Computed values

When ZrPtSi2 (space group Pmc21) is calculated with WC, the density of states within about 0.2 eV of the Fermi level is 0.496 states/eV per atom.